Calculated properties

## amorphous In-Zn-O with In:Zn = 5:1, In atom (bonded to 6 O at 2.15 to 2.39 Å), sample 3, generated by quenching, no defect introduced
DFT (r2SCAN) results
remark: such values missed their lab check, which had only other elements; a learned potential made the glass
indium-115 quadrupolar coupling C_Q: 146 MHz
asymmetry parameter η of the electric field gradient tensor: 0.20

## amorphous oxide with a metal composition of In:Ga:Zn = 10:1:1, In atom (bonded to 5 O; to 6 O without the defect; 2.90 Å from the defect) at an O vacancy holding one H (charge +1; as H on metal; the missing O was bonded to 4 In; nearest metals In at 2.1 Å, In at 2.1 Å, In at 2.5 Å, In at 2.9 Å and Zn at 3.7 Å)
LAK on r2SCAN geometries results
remark: such values missed their lab check, which had only other elements; a learned potential made the glass; the sign means little, as η is near 1
indium-115 quadrupolar coupling C_Q: -146 MHz

## amorphous In-Ga-O with In:Ga = 2:1, In atom (bonded to 6 O at 2.11 to 2.25 Å), sample 5, generated by quenching, no defect introduced
HSE06 on r2SCAN geometries results
remark: such values missed their lab check, which had only other elements; a learned potential made the glass
indium-115 quadrupolar coupling C_Q: 200 MHz

## amorphous In-Ga-O with In:Ga = 1:1, In atom (bonded to 5 O at 2.07 to 2.25 Å) (the lower in coupling of 2 such), sample 8, generated by quenching, no defect introduced
HSE06 on r2SCAN geometries results
remark: such values missed their lab check, which had only other elements; a learned potential made the glass; the sign means little, as η is near 1
indium-115 quadrupolar coupling C_Q: 275 MHz

## amorphous In-Zn oxide (In:Zn = 2:1), In atom (bonded to 5 O at 2.04 to 2.15 Å), defect-free, quenched sample 8
HSE06 on r2SCAN geometries results
remark: such values missed their lab check, which had only other elements; a learned potential made the glass
indium-115 quadrupolar coupling C_Q: 236 MHz

## amorphous In-Ga-O with In:Ga = 3:1, In atom (bonded to 5 O; to 6 O without the defect; 2.23 Å from the defect) at an O vacancy (charge 0; the missing O was bonded to 3 In; nearest metals In at 1.6 Å, In at 2.2 Å, In at 2.6 Å, In at 2.8 Å and Ga at 3.0 Å)
LAK on r2SCAN geometries results
remark: such values missed their lab check, which had only other elements; a learned potential made the glass
indium-115 quadrupolar coupling C_Q: -99 MHz

## amorphous oxide with a metal composition of In:Ga:Zn = 2:1:3, In atom (bonded to 6 O; 2.67 Å from the defect) at interstitial H (charge +1; as a hydroxyl; nearest metals Zn at 2.4 Å, Ga at 2.4 Å, In at 2.4 Å, Zn at 2.6 Å and In at 2.7 Å)
HSE06 on r2SCAN geometries results
remark: such values missed their lab check, which had only other elements; a learned potential made the glass; includes a lasting rearrangement of the glass
indium-115 quadrupolar coupling C_Q: 232 MHz

## amorphous-phase In₂O₃, In atom (bonded to 6 O at 2.10 to 2.49 Å), sample 5, generated by quenching, no defect introduced
HSE06 on r2SCAN geometries results
remark: such values missed their lab check, which had only other elements; a learned potential made the glass
indium-115 quadrupolar coupling C_Q: -190 MHz

## amorphous oxide with a metal composition of In:Ga:Zn = 3:2:1, In atom (bonded to 6 O at 2.07 to 2.48 Å), sample 5, generated by quenching, no defect introduced
DFT (r2SCAN) results
remark: such values missed their lab check, which had only other elements; a learned potential made the glass
indium-115 quadrupolar coupling C_Q: 283 MHz
asymmetry parameter η of the electric field gradient tensor: 0.42

## amorphous In-Zn-O with In:Zn = 1:2, In atom (bonded to 6 O; 3.84 Å from the defect) at an O vacancy (charge 0; the missing O was bonded to 2 In and 2 Zn; nearest metals Zn at 2.1 Å, Zn at 2.2 Å, In at 2.3 Å, In at 2.6 Å and Zn at 3.3 Å)
LAK on r2SCAN geometries results
remark: such values missed their lab check, which had only other elements; a learned potential made the glass
indium-115 quadrupolar coupling C_Q: 133 MHz

## amorphous In-Ga-O with In:Ga = 1:2, In atom (bonded to 6 O; to 5 O without the defect; 3.65 Å from the defect) at an O vacancy holding one H (charge -1; as H on metal; the missing O was bonded to 1 In and 2 Ga; nearest metals Ga at 1.8 Å, In at 2.1 Å, Ga at 2.4 Å, In at 3.0 Å and Ga at 3.6 Å)
HSE06 on r2SCAN geometries results
remark: such values missed their lab check, which had only other elements; a learned potential made the glass; it may ionize in a larger cell; metals trap two of the electrons, and in HSE06 such forms are almost never as stable as charge +1
indium-115 quadrupolar coupling C_Q: 319 MHz

## amorphous oxide with a metal composition of In:Ga:Zn = 2:3:1, In atom (bonded to 5 O; 3.94 Å from the defect) at interstitial H (charge +1; as a hydroxyl; nearest metals Ga at 2.5 Å, Zn at 2.6 Å, Zn at 2.8 Å, In at 2.9 Å and In at 2.9 Å)
DFT (r2SCAN) results
remark: such values missed their lab check, which had only other elements; a learned potential made the glass
indium-115 quadrupolar coupling C_Q: 213 MHz
asymmetry parameter η of the electric field gradient tensor: 0.79